DFT results

Crystal & Case & Functional & Remark & Total electron-impact ionization cross section at 70 eV [Å²] & Total electron-impact ionization cross section at 100 eV [Å²] & Total electron-impact ionization cross section at 200 eV [Å²] & Total electron-impact ionization cross section at 500 eV [Å²] & Total electron-impact ionization cross section at 1000 eV [Å²] \\
\hline
gaseous PMe2(NCO) & name: (isocyanato)dimethylphosphine & binary-encounter-Bethe (BEB) theory on Hartree-Fock orbitals with an ωB97M-V threshold & not checked against measurements & 12.8 & 12.6 & 10.2 & 6.04 & 3.68 \\